Q: What does SG4 give for a neutral missing Ti atom (8-fold site) in AlCu2InNi2Ti2 [P-4m2] (supercell of 32 atoms)?
A: The density of electronic states g(E) within roughly 0.4 eV on either side of the Fermi level is 0.604 states/eV per atom.

Q: What does HSE06 give for a neutral In antisite on the Ru site in intermetallic RuIn2 [P4/mmm] (supercell of 24 atoms)?
A: The density of electronic states g(E) within roughly 0.4 eV on either side of the Fermi level is 0.326 states/eV per atom.

Task: estimate the mBEEF result for intermetallic MgPt2Ga [P4/mmm].
Answer: density of electronic states g(E) within roughly 0.4 eV on either side of the Fermi level 0.238 states/eV per atom

Q: What does HSE06 give for Ta3V2C5 [C2/m]?
A: The density of electronic states g(E) within roughly 0.4 eV on either side of the Fermi level is 0.233 states/eV per atom.

Task: estimate the r2SCAN result for intermetallic La2PtPd3Al4 [P-4m2].
Answer: density of electronic states g(E) within roughly 0.4 eV on either side of the Fermi level 0.689 states/eV per atom

Q: What does HSE12s give for intermetallic Co2Ag2Cu3 [Cm]?
A: The density of electronic states g(E) within roughly 0.4 eV on either side of the Fermi level is 0.224 states/eV per atom.

Q: What does TM give for vanadium tungsten silicide (V6WSi) [Pm-3]?
A: The density of electronic states g(E) within roughly 0.4 eV on either side of the Fermi level is 0.940 states/eV per atom.

Q: What does r2SCAN give for a substitutional Co impurity at the Ni site (site 1 of 2) in intermetallic TiNi3 [C2/m] (substitution level 1/27) (remark: doubtful: the average over energy may be far from the value at the Fermi level itself, and can even change the other way)?
A: The density of electronic states g(E) within roughly 0.4 eV on either side of the Fermi level is 0.526 states/eV per atom.

Q: What does HSE06 give for a substitutional Zr impurity at the Al site (site 1 of 2) in D022 Al3V (substitution level 1/27) (remark: doubtful: the average over energy may be far from the value at the Fermi level itself, and can even change the other way)?
A: The density of electronic states g(E) within roughly 0.4 eV on either side of the Fermi level is 0.157 states/eV per atom.

Task: estimate the optB88-vdW result for intermetallic LaCu4Ga6 [P-6m2].
Answer: density of electronic states g(E) within roughly 0.4 eV on either side of the Fermi level 0.324 states/eV per atom

Q: What does r2SCAN give for Bi3AsSe2 [C2/c]?
A: The density of electronic states g(E) within roughly 0.4 eV on either side of the Fermi level is 0.543 states/eV per atom.

Task: estimate the PBEsol result for Au substituting for Zn in LaZnNiGe2 [I-4m2] (1 in 5).
Answer: density of electronic states g(E) within roughly 0.4 eV on either side of the Fermi level 0.383 states/eV per atom